Simulation summary

- 4H-SiC, nitrogen–vacancy complex (N_C–v_Si), hk configuration, C(h) and Si(k) sites, total magnetic moment 1 μ_B for q = 0 and 2 μ_B for q = -1: r²SCAN (remark: may be a broken-symmetry spin state; such barriers missed their lab check, and real ones can be far lower) height of the crossing point above the initial-state minimum in the configuration coordinate diagram, electron capture at q = 0 1.96 eV, electron capture barrier from Marcus theory (initial charge state 0) 1.82 eV, classical thermal barrier for hole capture from the 1D configuration-coordinate model, starting charge state -1 0.68 eV, Marcus barrier for hole capture in charge state -1 0.64 eV
- Si, bismuth–sulfur complex (Bi_Si–S_Si), net magnetization 0 μB (q = +1), 1 μB (q = 0): HISS (remark: it has rearranged away from the named sites; from an extrapolated curve; such barriers missed their lab check, and real ones can be far lower) height of the crossing point above the initial-state minimum in the configuration coordinate diagram, electron capture at q = +1 0.03 eV
- A-La₂O₃, substitutional chromium on the lanthanum site, net magnetization 5 μB (q = -2), 4 μB (q = -3): r²SCAN (remark: one charge is never the lowest (negative U); the spin is unsure; it has rearranged away from the named sites; one vibration describes it poorly; from an extrapolated curve; such barriers missed their lab check, and real ones can be far lower) height of the crossing point above the initial-state minimum in the configuration coordinate diagram, electron capture at q = -2 0.22 eV, electron capture barrier from Marcus theory (initial charge state -2) 0.15 eV
- cubic diamond (C), substitutional cadmium dopant, net magnetization 3 μB (q = +1), 2 μB (q = 0): r²SCAN (remark: the carrier changes its orbital on the way; such barriers missed their lab check, and real ones can be far lower) classical thermal barrier for hole capture from the 1D configuration-coordinate model, starting charge state 0 1.63 eV
- ZnGaInO₄ (space group P2/m, monoclinic), tungsten–zinc complex (W_In–Zn_Ga), cation-ordered structure, In site coordinated by 6 O, average distance 2.19 Å, total magnetic moment 1 μB for q = +1 and 2 μB for q = 0, metastable configuration for q = +1: HSE (remark: such barriers missed their lab check, and real ones can be far lower) height of the crossing point above the initial-state minimum in the configuration coordinate diagram, electron capture at q = +1 0.18 eV
- bixbyite In2O3 (space group Ia-3), vacancy of In next to a vacancy of O, on the In site with 6 O neighbours at a mean 2.19 Å, net spin 1 μB at charge 0 and 0 μB at charge -1: DD-r2SCAN (remark: one charge is never the lowest (negative U); such barriers missed their lab check, and real ones can be far lower) height of the crossing point above the initial-state minimum in the configuration coordinate diagram, electron capture at q = 0 0.01 eV, electron capture barrier from Marcus theory (initial charge state 0) 0.02 eV
- monoclinic HfO2 (space group P21/c), Si on Hf's site next to W on Hf's site, net spin 1 μB at charge -1 and 2 μB at charge -2, in a metastable form at charge -1: DD-r2SCAN (remark: may be a broken-symmetry spin state; a lower electronic state was found; such barriers missed their lab check, and real ones can be far lower) height of the crossing point above the initial-state minimum in the configuration coordinate diagram, electron capture at q = -1 0.00 eV, electron capture barrier from Marcus theory (initial charge state -1) 0.00 eV
- AlN, substitutional lithium on the aluminum site, net magnetization 2 μB (q = 0), 1 μB (q = -1): HSE (remark: the carrier changes its orbital on the way; from an extrapolated curve; such barriers missed their lab check, and real ones can be far lower) classical thermal barrier for hole capture from the 1D configuration-coordinate model, starting charge state -1 0.07 eV
- GaN, magnesium–vacancy complex (Mg_Ga–v_Ga), N↑ − N↓ equivalent to 2 μB at q = 0 and 3 μB at q = -1, higher-lying local minimum at q = 0: DD-r2SCAN (remark: may be a broken-symmetry spin state; the spin is unsure; the carrier's state changes on the way, so the curve is extrapolated; the carrier changes its orbital on the way; from an extrapolated curve; such barriers missed their lab check, and real ones can be far lower) height of the crossing point above the initial-state minimum in the configuration coordinate diagram, electron capture at q = 0 2.05 eV
- β-Ga2O3 (space group C2/m), interstitial O, net spin 0 μB at charge 0 and 1 μB at charge -1, in a metastable form at charge 0: DD-r2SCAN (remark: a lower electronic state was found; one charge is never the lowest (negative U); one vibration describes it poorly; such barriers missed their lab check, and real ones can be far lower) height of the crossing point above the initial-state minimum in the configuration coordinate diagram, electron capture at q = 0 0.68 eV
- HfZrO4 (space group Pc), vacancy of Hf, net spin 1 μB at charge -1 and 0 μB at charge -2: HSE (remark: such barriers missed their lab check, and real ones can be far lower) height of the crossing point above the initial-state minimum in the configuration coordinate diagram, electron capture at q = -1 0.87 eV, electron capture barrier from Marcus theory (initial charge state -1) 0.77 eV
- GaAs, antisite gallium on the arsenic sublattice, net magnetization 1 μB (q = -1), 0 μB (q = -2): r²SCAN (remark: from an extrapolated curve; such barriers missed their lab check, and real ones can be far lower) classical thermal barrier for hole capture from the 1D configuration-coordinate model, starting charge state -2 0.48 eV
- InP, substitutional chromium on the indium site, net magnetization 2 μB (q = +1), 3 μB (q = 0): r²SCAN (remark: may be a broken-symmetry spin state; from an extrapolated curve; such barriers missed their lab check, and real ones can be far lower) height of the crossing point above the initial-state minimum in the configuration coordinate diagram, electron capture at q = +1 0.35 eV
- ZnO, indium–vacancy complex (In_Zn–v_O), N↑ − N↓ equivalent to 0 μB at q = +3 and 1 μB at q = +2, higher-lying local minimum at q = +2: DD-r2SCAN (remark: one charge is never the lowest (negative U); the pair isn't bound at some charges; one vibration describes it poorly; such barriers missed their lab check, and real ones can be far lower) classical thermal barrier for hole capture from the 1D configuration-coordinate model, starting charge state +2 0.00 eV
- α-quartz SiO2 (space group P3221), interstitial B, net spin 0 μB at charge -1 and 1 μB at charge -2, in a metastable form at charge -2: DD-r2SCAN (remark: such barriers missed their lab check, and real ones can be far lower) height of the crossing point above the initial-state minimum in the configuration coordinate diagram, electron capture at q = -1 0.00 eV, electron capture barrier from Marcus theory (initial charge state -1) 0.00 eV
- rutile TiO2 (space group P42/mnm), Co on Ti's site, net spin 2 μB at charge +1 and 1 μB at charge 0: DD-r2SCAN (remark: one charge is never the lowest (negative U); the same atoms are lower as another defect; depends on the cell's size; the host also self-traps holes; from an extrapolated curve; such barriers missed their lab check, and real ones can be far lower) classical thermal barrier for hole capture from the 1D configuration-coordinate model, starting charge state 0 0.10 eV, Marcus barrier for hole capture in charge state 0 0.09 eV